First-principles data

- hexagonal PrHI$_{2}$ (P6$_{3}$/mmc): rVV10+SOC magnetic moment per atom 0.5 μ_B/atom
- tetragonal CrMn$_{2}$Ni (P4/mmm), +0.75% uniaxial strain parallel to [100]: LAK magnetic moment per atom 2.4 μ_B/atom